{"formula": "normal spinel magnesium orthostannate", "xc": "r²SCAN", "ΔE_f [eV atom⁻¹]": -2.52}